{"formula": "P migration in bulk Mo", "xc": "RPBE", "remark": "the same calculation in r2SCAN missed its lab check", "P–V pair migration energy (Mo sites) [eV]": 1.18, "migration barrier of the P interstitial or interstitialcy [eV]": 0.31}